Computed values

With optB88-vdW, we obtain for TaMo3Se7Te in P3m1 a mean density of states in a window of roughly ±0.4 eV centred on E<sub>F</sub> of 0.243 states/eV per atom.
With MS0, we obtain for Co4SSe3 in Pmn21 a mean density of states in a window of roughly ±0.4 eV centred on E<sub>F</sub> of 0.420 states/eV per atom.
With TASK, we obtain for NbMoSe4 in P-3m1 (-3% uniaxial strain along [11-20]) a mean density of states in a window of roughly ±0.4 eV centred on E<sub>F</sub> of 0.363 states/eV per atom.
With vdW-DF3-opt2, we obtain for Ni2AuCuIn8 in P422 (+2.25% shear strain between [001] and [110]) a mean density of states in a window of roughly ±0.4 eV centred on E<sub>F</sub> of 0.427 states/eV per atom.
With DFT (PBEsol), we obtain for Nb<sub>3</sub>Pd<sub>4</sub>Si<sub>4</sub> in Immm a mean density of states in a window of roughly ±0.4 eV centred on E<sub>F</sub> of 0.600 states/eV per atom.
With rVV10, we obtain for AgSb<sub>2</sub>F<sub>12</sub> in P-1 ((001) biaxial strain, ε = +0.8%) (remark: doubtful: the average over energy may be far from the value at the Fermi level itself, and can even change the other way) a mean density of states in a window of roughly ±0.4 eV centred on E<sub>F</sub> of 0.263 states/eV per atom.
Calculations on C<sub>20</sub>H<sub>12</sub>N<sub>4</sub>NiS<sub>8</sub> in P-1 with r2SCAN+D3(BJ) yield a mean density of states in a window of roughly ±0.4 eV centred on E<sub>F</sub> of 0.092 states/eV per atom, a spin polarisation near the Fermi level of -19.09 % and a largest local magnetic moment (spin contribution) of 0.293 μ_B.
With r2SCAN+D3(BJ)-ATM, we obtain for C4N5S3 in P-1 (at 4 GPa) a mean density of states in a window of roughly ±0.4 eV centred on E<sub>F</sub> of 0.148 states/eV per atom.
Calculations on BaCaCo<sub>2</sub>O<sub>8</sub> in C2 with SOGGA yield a mean density of states in a window of roughly ±0.4 eV centred on E<sub>F</sub> of 0.432 states/eV per atom, a spin polarisation near the Fermi level of -77.76 % and a largest local magnetic moment (spin contribution) of 0.665 μ_B.
Calculations on ZrNbCAs in P-3m1 (P-3m1 site ordering, fraction of unlike pairs = 15%) with r2SCAN+rVV10 yield a mean density of states in a window of roughly ±0.4 eV centred on E<sub>F</sub> of 0.346 states/eV per atom.
With r2SCAN+rVV10, we obtain for MoPt<sub>3</sub>S<sub>8</sub> in C2/m (remark: not the ground state) a mean density of states in a window of roughly ±0.4 eV centred on E<sub>F</sub> of 0.182 states/eV per atom, a spin polarisation near the Fermi level of 61.89 % and a largest local magnetic moment (spin contribution) of 1.499 μ_B.
With DFT (PBEsol), we obtain for Al9In3N2 in P-3m1 (on the lattice of Sc9In3N2) a mean density of states in a window of roughly ±0.4 eV centred on E<sub>F</sub> of 0.366 states/eV per atom.
With DFT (r2SCAN), we obtain for Au<sub>9</sub>AgIn<sub>2</sub> in I4/mmm (I4/mmm site ordering, fraction of unlike pairs = 56%) a mean density of states in a window of roughly ±0.4 eV centred on E<sub>F</sub> of 0.309 states/eV per atom and an energy relative to the P4/mmm ordering of -2.675 meV atom⁻¹.
With DFT (PBEsol), we obtain for Sc4CSeS2 in Cmmm a mean density of states in a window of roughly ±0.4 eV centred on E<sub>F</sub> of 0.320 states/eV per atom.
Calculations on Ni<sub>12</sub>InSi<sub>3</sub> in P4/mmm with hybrid DFT (HSE06) yield a mean density of states in a window of roughly ±0.4 eV centred on E<sub>F</sub> of 0.502 states/eV per atom.
With MS-PBEl, we obtain for HfTa<sub>3</sub>Si<sub>2</sub>C<sub>6</sub> in P3m1 a mean density of states in a window of roughly ±0.4 eV centred on E<sub>F</sub> of 0.242 states/eV per atom.